Simulation summary

## Fe<sub>2</sub>CoNi<sub>2</sub> (space group I4mm, #107)
DFT-r2SCAN results
electronic DOS in a window of about ±0.2 eV centered on the Fermi energy: 0.838 states/eV per atom
spin polarization near the Fermi level: -67.53 %
maximum site-projected spin moment: 3.135 μB

## InGaTe<sub>2</sub> (space group P6<sub>3</sub>mc, #186)
r²SCAN+rVV10 results
mean atomic volume: 33 Å³/atom

## GaAlO<sub>3</sub> (space group Pmn2<sub>1</sub>, #31)
DFT-PBE results
CBM effective mass: 0.38 m_e

## half-Heusler TaFeSb
DFT-PBE results
stiffness matrix element C44: 77.50 GPa
ν<sub>H</sub>: 0.281
polycrystalline longitudinal sound velocity: 5.121 km s⁻¹
speed of sound (shear waves, polycrystal): 2.826 km s⁻¹
Debye temperature (elastic): 360.4 K

## HfSi3O8 (space group R3m)
SevenNet-0 (machine-learned potential) results
formation energy per atom: -2.9 eV atom⁻¹

## Bi3PO7 (space group P-1)
DFT-PBE results
mean atomic volume: 14 Å³/atom

## Sb2AlP2As (space group P3m1)
MACE-MPA-0+D3(BJ) (machine-learned potential) results
remark: doubtful: it relaxed to a cell whose proportions differ from the given one's by over 8%
mean atomic volume: 28 Å³/atom

## HfMn (space group Pm-3m, #221)
AM05 results
remark: doubtful: the cell isn't fully relaxed
formation energy per atom: -0.1 eV atom⁻¹

## Cr<sub>4</sub>GaAlC<sub>2</sub> (space group P-6m2, #187)
DFT-PBEsol results
formation energy per atom: -0.2 eV atom⁻¹

## CoRh<sub>2</sub>NiAl<sub>4</sub> (space group I4mm, #107)
SevenNet-l3i5 (machine-learned potential) results
stiffness matrix element C44: 73.18 GPa
ν<sub>H</sub>: 0.366
polycrystalline longitudinal sound velocity: 5.955 km s⁻¹
speed of sound (shear waves, polycrystal): 2.739 km s⁻¹
Debye temperature (elastic): 392.2 K

## CsMgBr3 (space group P63/mmc)
PBE+D3(BJ) results
mean atomic volume: 32 Å³/atom

## monoclinic indium monoselenide (space group C2/m, #12), (001) biaxial strain, ε = +1.2%
PET-MAD-S 1.6+D3(BJ) (machine-learned potential) results
lowest zone-center optical phonon frequency (negative if imaginary): 57.82 1/cm

## Pa<sub>3</sub>Sb<sub>4</sub> (space group I-43d, #220), -0.5% axial strain in the [110] direction
DFT-r2SCAN results
mean atomic volume: 27 Å³/atom

## Sn<sub>2</sub>Si<sub>2</sub>CGe<sub>3</sub> (space group Cmm2, #35)
SevenNet-l3i5 (machine-learned potential) results
bulk elastic modulus: 69 GPa

## Co3Ni3Cd2N2 (space group Pmmm), +4.5% uniaxial strain along [100], other dimensions held
DFT-r2SCAN results
net spin moment: 0.5 Bohr magnetons per atom

## cinnabar (mercury sulfide) (space group P3<sub>2</sub>21, #154)
DFT-HSE06 results
computed E<sub>g</sub>: 2.0 eV
expt.: band gap = 2.1 eV (cinnabar (alpha), direct)

## LuCuF<sub>2</sub>Cl<sub>2</sub> (space group P4mm, #99)
r²SCAN+rVV10 results
computed minimum vertical band gap: 2.323 eV

## HgZnSSe (space group P3m1), +1.6% biaxial strain in the (0001) plane
DFT-PBEsol results
strain energy E<sub>s</sub>: 3.455 meV/atom
mean in-plane stress (negative in compression): 1.506 GPa

## B3 zinc oxide
SevenNet-0+D3(BJ) (machine-learned potential) results
energy difference ΔE with respect to the P42/mnm phase: -30.28 meV/atom

## MgZnO<sub>2</sub> (space group Fmm2, #42)
MACE-MPA-0 (machine-learned potential) results
formation energy per atom: -2.2 eV atom⁻¹

## ScNbSi<sub>2</sub> (space group Amm2, #38), constrained to the ScNbGe<sub>2</sub> lattice
PBE+D2 results
electronic DOS in a window of about ±0.2 eV centered on the Fermi energy: 0.621 states/eV per atom
avg. Fermi velocity v<sub>F</sub>: 3.547 10⁵ m/s

## ZrTi<sub>3</sub>N<sub>4</sub> (space group Pm-3m, #221), +2% axial strain in the [001] direction
LDA (VWN) results
electronic DOS in a window of about ±0.2 eV centered on the Fermi energy: 0.422 states/eV per atom

## IrPtAl2 (space group P4/mmm), +3% biaxial strain in the (001) plane, other dimensions held
revTPSS results
electronic DOS in a window of about ±0.2 eV centered on the Fermi energy: 0.272 states/eV per atom
avg. Fermi velocity v<sub>F</sub>: 7.693 10⁵ m/s

## La<sub>2</sub>Co<sub>3</sub> (space group Cmce, #64), (001) biaxial strain, ε = -2%
PET-OMat-S (machine-learned potential) results
strain energy E<sub>s</sub>: 3.086 meV/atom
mean in-plane stress (negative in compression): -1.400 GPa